Calculated properties

DD-PBE0 gives one added water molecule (whole or as two hydroxyls) in amorphous In-Zn oxide (In:Zn = 5:1) (remark: a learned potential made the glass; not checked against measurements, and a related check on crystals missed) a standard deviation over sites beside voids of the energy as two hydroxyls less that as the whole molecule of 0.38 eV.
DFT-r2SCAN predicts that one added water molecule (whole or as two hydroxyls) in amorphous In-Ga-Zn oxide (In:Ga:Zn = 4:2:3) (remark: a learned potential made the glass; not checked against measurements, and a related check on crystals missed) has a standard deviation over sites beside voids of the energy as two hydroxyls less that as the whole molecule of 0.26 eV.
DFT-r2SCAN gives one added water molecule (whole or as two hydroxyls) in amorphous In-Ga oxide (In:Ga = 1:1) (remark: a learned potential made the glass; not checked against measurements, and a related check on crystals missed) a standard deviation over sites beside voids of the energy as two hydroxyls less that as the whole molecule of 0.21 eV.
DFT-HSE06 predicts that an H2O impurity (one molecule, intact or as two OH) in amorphous 1:2:1 In-Ga-Zn oxide (remark: a learned potential made the glass; not checked against measurements, and a related check on crystals missed) has a standard deviation over sites beside voids of the energy as two hydroxyls less that as the whole molecule of 0.24 eV.
HSE06 (relaxed in HSE06) predicts that one added water molecule (whole or as two hydroxyls) in amorphous In-Zn oxide (In:Zn = 1:1) (remark: a learned potential made the glass; not checked against measurements, and a related check on crystals missed) has a standard deviation over sites beside voids of the energy as two hydroxyls less that as the whole molecule of 0.44 eV.
DFT-r2SCAN predicts that one added water molecule (whole or as two hydroxyls) in amorphous In-Ga oxide (In:Ga = 3:1) (remark: a learned potential made the glass; not checked against measurements, and a related check on crystals missed) has a standard deviation over sites beside voids of the energy as two hydroxyls less that as the whole molecule of 0.54 eV.
HSE06 (relaxed in HSE06) gives an H2O impurity (one molecule, intact or as two OH) in amorphous 10:1:1 In-Ga-Zn oxide (remark: a learned potential made the glass; not checked against measurements, and a related check on crystals missed) a standard deviation over sites beside voids of the energy as two hydroxyls less that as the whole molecule of 0.37 eV.
DFT-HSE06 gives an H2O impurity (one molecule, intact or as two OH) in amorphous 1:1:4 In-Ga-Zn oxide (remark: a learned potential made the glass; not checked against measurements, and a related check on crystals missed) a standard deviation over sites beside voids of the energy as two hydroxyls less that as the whole molecule of 0.62 eV.